Compound; Symmetry; Method; Electron-phonon coupling λ
Nb3TcH8 (niobium technetium hydride); Pm-3m; linear response in PBEsol; 0.42
BaIrAs; P213; linear response in PBEsol; 0.29
SrAu4Cd2 intermetallic; I4/mmm; linear response in PBEsol; 0.30
Sc3BN; P3m1; linear response in PBEsol; 0.58